First-principles data

ZnEt2 on the adsorbate-free Mo(110) surface (adsorbed as the whole molecule, 0.89 per square nanometre) was studied in rev-vdW-DF2 (remark: at best metastable, as a reacted form is lower in r2SCAN+rVV10), where its shortest bond from adsorbate Zn to surface Mo equals 2.61 angstrom.